Calculated properties

Fe12O13 in P1
functional: r2SCAN+U
modulus of elasticity in shear: 66.9 GPa
elastic modulus: 176 GPa
Poisson's ratio: 0.32
theoretical density: 5.60 g/cc
hydrostatic bulk modulus: 161 GPa
A^U: 0.08

Sc8Si3Te4S in R-3m
functional: DFT (r2SCAN)
modulus of elasticity in shear: 49.2 GPa
elastic modulus: 121 GPa
Poisson's ratio: 0.23
theoretical density: 4.51 g/cc
hydrostatic bulk modulus: 75.0 GPa
A^U: 0.42

CaMgGeO4 in Pnma
functional: DFT (r2SCAN)
modulus of elasticity in shear: 54.5 GPa
elastic modulus: 139 GPa
Poisson's ratio: 0.28
theoretical density: 3.73 g/cc
hydrostatic bulk modulus: 104 GPa
A^U: 0.19

CaLaCo4Ge4 in P4/mmm
functional: DFT (r2SCAN)
modulus of elasticity in shear: 60.2 GPa
elastic modulus: 149 GPa
Poisson's ratio: 0.24
theoretical density: 6.96 g/cc
hydrostatic bulk modulus: 95.6 GPa
A^U: 0.24

BaH$_2$TeO$_2$F$_4$ in #31
functional: DFT (r2SCAN)
modulus of elasticity in shear: 16.3 GPa
elastic modulus: 42.8 GPa
Poisson's ratio: 0.31
theoretical density: 4.56 g/cc
hydrostatic bulk modulus: 38.4 GPa
A^U: 0.92

Rh$_6$RuTi in #123
functional: DFT (r2SCAN)
modulus of elasticity in shear: 153 GPa
elastic modulus: 385 GPa
Poisson's ratio: 0.26
theoretical density: 11.5 g/cc
hydrostatic bulk modulus: 268 GPa
A^U: 0.35

V$_7$Sb$_3$O$_{24}$ in #1
functional: r2SCAN+U
modulus of elasticity in shear: 28.8 GPa
elastic modulus: 67.2 GPa
Poisson's ratio: 0.17
theoretical density: 3.44 g/cc
hydrostatic bulk modulus: 33.6 GPa
A^U: 0.63

In$_3$NiLa in #107
functional: DFT (r2SCAN)
modulus of elasticity in shear: 29.4 GPa
elastic modulus: 77.7 GPa
Poisson's ratio: 0.32
theoretical density: 7.63 g/cc
hydrostatic bulk modulus: 73.3 GPa
A^U: 0.59

In$_2$Ni$_4$YLa in #25
functional: DFT (r2SCAN)
modulus of elasticity in shear: 38.9 GPa
elastic modulus: 102 GPa
Poisson's ratio: 0.31
theoretical density: 7.78 g/cc
hydrostatic bulk modulus: 89.5 GPa
A^U: 1.7

SrSiP$_2$O$_8$ in #12
functional: DFT (r2SCAN)
modulus of elasticity in shear: 69.0 GPa
elastic modulus: 167 GPa
Poisson's ratio: 0.21
theoretical density: 3.62 g/cc
hydrostatic bulk modulus: 83.0 GPa
A^U: 0.84

In$_3$Hf$_5$ in #123
functional: DFT (r2SCAN)
modulus of elasticity in shear: 48.2 GPa
elastic modulus: 125 GPa
Poisson's ratio: 0.29
theoretical density: 11.8 g/cc
hydrostatic bulk modulus: 101 GPa
A^U: 2.4

Sn$_3$In$_4$Ba in #123
functional: DFT (r2SCAN)
modulus of elasticity in shear: 12.7 GPa
elastic modulus: 34.5 GPa
Poisson's ratio: 0.36
theoretical density: 6.40 g/cc
hydrostatic bulk modulus: 40.2 GPa
A^U: 1.5